Calculated properties

crystal; space group; system; functional; remark; result
hexagonal Mn6GaGe; P-6m2, No. 187; -; DFT (r2SCAN); -; "D(E) averaged from about 0.4 eV below to about 0.4 eV above EF 0.739 states/eV per atom; DOS spin polarization near EF -42.65 %; maximum spin magnetic moment on a single atom 3.635 μB"
trigonal V2W7(10-10) slab; P-3m1, No. 164; film thickness 7.6 Å; hybrid DFT (HSE06); doubtful: it includes the strain energy of another functional's geometry; surface formation energy 3.89 J/m²
hexagonal ScNb2B6; P6/mmm, No. 191; -; PET-MAD-S 1.6 (machine-learned potential); -; "C44 218.4 GPa; Poisson's ratio νH in the Hill approximation 0.140; isotropic aggregate VP 8.813 km/s; transverse sound velocity vt of the polycrystalline aggregate 5.701 km/s; elastic-constant Debye temperature TD 881.2 K"
orthorhombic Ba5NbN4F2; Amm2, No. 38; substitutional P on the N site (4-fold site), site fraction 1/16; hybrid DFT (HSE06); doubtful: the average over energy may be far from the value at the Fermi level itself, and can even change the other way; D(E) averaged from about 0.4 eV below to about 0.4 eV above EF 0.128 states/eV per atom
orthorhombic RbBeCl3(010) slab; Cmc2_1, No. 36; film thickness 6.9 Å; HSE12s; -; calculated smallest direct gap 6.597 eV
V2MoFe; Fm-3m; (110) surface, 6.2 Å film; DFT (PBEsol); -; work function Φ 4.82 eV
trigonal Zr2Ta2AlC3; P3m1, No. 156; neutral Ta-on-Zr antisite defect (site 2 of 4), 48-atom cell, μi = μi(pure element); r2SCAN+SOC; -; formation energy 0.22 eV
orthorhombic Hf2TiVO8; Pmmm, No. 47; neutral Ti-on-Hf antisite defect (site 2 of 2), 36-atom cell, μi = μi(pure element); DFT (PBEsol); -; formation energy 1.09 eV
rhombohedral WTi2VC4; R-3m, No. 166; -; r2SCAN-L; -; D(E) averaged from about 0.4 eV below to about 0.4 eV above EF 0.380 states/eV per atom
monoclinic Ti5Ru6Zn; C2/m, No. 12; substitutional Hf on the Ti site (site 2 of 3), site fraction 1/10; hybrid DFT (HSE06); doubtful: it includes the strain energy of another functional's geometry; substitution energy 0.18 eV
monoclinic Ru2Cu3Al5; C2/m, No. 12; -; r2SCAN+SOC; -; D(E) averaged from about 0.4 eV below to about 0.4 eV above EF 0.296 states/eV per atom
orthorhombic TaAsTe(001) slab; Immm, No. 71; film thickness 6.4 Å; hybrid DFT (HSE06); doubtful; D(E) averaged from about 0.2 eV below to about 0.2 eV above EF 0.474 states/eV per atom
CaPb2Te3; -; thin (010)-oriented layer, approximately 10 Å thick, with Sr on the outermost Ca sites; DFT (PBEsol); -; "mean nearest-neighbour distance 3.143 angstrom; vertical distance between the top and bottom atoms 6.492 angstrom; nearest-neighbor distance between a substituted site and the rest of the film 3.189 angstrom"
rhombohedral CdBr2; R-3m, No. 166; -; r2SCAN+rVV10; -; average volume per atom 28.7 A^3/atom
rhombohedral AlSe; R-3m, No. 166; -; DFT (LDA); -; average volume per atom 23.9 A^3/atom
monoclinic Sr4Bi2O; P2_1/m, No. 11; neutral Sr-site vacancy (site 2 of 3), 28-atom cell, μi = μi(pure element); vdW-DF-C09; doubtful: it includes the strain energy of another functional's geometry; formation energy 4.00 eV
monoclinic Pb2FeBiO6(010) slab; C2/m, No. 12; film thickness 5.7 Å; DFT (r2SCAN); not the ground state; ionization potential (IP) 5.75 eV
LiCaAs; Pnma; (001) surface, 7.8 Å film; hybrid DFT (HSE06); -; surface formation energy 0.83 J/m²
monoclinic Hf4Ti2Al3C3; C2/c, No. 15; -; r2SCAN-L; -; D(E) averaged from about 0.4 eV below to about 0.4 eV above EF 0.363 states/eV per atom
cubic PbF3(001) slab; Fm-3m, No. 225; film thickness 18.0 Å; DFT (PBEsol); -; calculated smallest direct gap 2.294 eV
tetragonal LaRuNAs; P4/nmm, No. 129; neutral La-site vacancy, 32 atoms per supercell; HISS; -; D(E) averaged from about 0.4 eV below to about 0.4 eV above EF 0.268 states/eV per atom
monoclinic CaAuInGa(100) slab; C2/m, No. 12; film thickness 10.4 Å; DFT (r2SCAN); doubtful: it includes the strain energy of another functional's geometry; surface formation energy 0.77 J/m²
tetragonal La3Ni2N3P2; I4/mmm, No. 139; -; DFT (PBEsol); -; D(E) averaged from about 0.4 eV below to about 0.4 eV above EF 0.318 states/eV per atom
tetragonal K4AgCl5(100) slab; I4, No. 79; film thickness 14.3 Å; PBEsol+D3(BJ); doubtful: it includes the strain energy of another functional's geometry; surface formation energy 0.39 J/m²
monoclinic Hf2SSe3; P2_1/m, No. 11; -; TASK; -; orientationally averaged effective hole mass (harmonic average) 0.330 m_0
Ta2Nb2Ru; I4/mmm; Sc substituting for Ta, 1 in 10; DFT (r2SCAN); -; "a-axis lattice constant 3.216 angstrom; unit-cell parameter c 16.48 angstrom; mean dopant-site bond length (CN = 14) 3.012 angstrom; per-atom volume change ΔV/V0 0.419 %"
tetragonal La2Pt3AgGe4; P-4m2, No. 115; neutral Ge-on-Pt antisite defect (5-fold site), 30 atoms per supercell; DFT (PBEsol); -; D(E) averaged from about 0.4 eV below to about 0.4 eV above EF 0.424 states/eV per atom
tetragonal Sr2RhPtN; P4/mmm, No. 123; substitutional O on the N site, 25% O substitution; hybrid DFT (HSE06); -; D(E) averaged from about 0.4 eV below to about 0.4 eV above EF 0.239 states/eV per atom
orthorhombic Ta2NbAsP2; Amm2, No. 38; -; DFT (PBEsol); -; softest optical mode frequency at q = 0 (negative if unstable) 133.3 1/cm
orthorhombic Nb4AgAu3In4; Imm2, No. 44; -; PET-OMat-S (machine-learned potential); -; compression modulus 111 GPa
cubic PuZn2; Fd-3m, No. 227; -; hybrid DFT (HSE06); -; net magnetic moment μ 1.86 Bohr magnetons per atom
cubic MoCoGa; F-43m, No. 216; -; MACE-MPA-0 (machine-learned potential); -; E_f -0.03 eV per atom